A Mo atom occupying an Al lattice site (Mo(Al)) in aluminum nitride (AlN) (charge 0, spin 1/2, about Cs symmetry, nucleus: Al with 4 N at 1.87 to 1.89 Å, 3.19 Å from the atom with the most spin, mean of 2 alike) was studied in HSE (remark: the ground state is unsure), where its quadrupole coupling eQVzz/h of ²⁷Al equals -1.88 MHz, its field-gradient asymmetry η equals 0.44, its net spin on the atom (in its Voronoi cell) equals 0.004 electrons and its net p spin on the atom (in its PAW sphere) equals 0.001 electrons.
Within r²SCAN on HSE06 geometries, interstitial Ni in α-Al2O3 (R-3c) (charge +2, spin 1, about S6 symmetry, nucleus: Al with 6 O at 1.82 to 1.98 Å and 1 Ni at 2.24 Å, 2.24 Å from the atom with the most spin, mean of 2 alike) is found to have a quadrupole coupling eQVzz/h of ²⁷Al of -2.26 MHz and a net spin on the atom (in its Voronoi cell) of -0.006 electrons.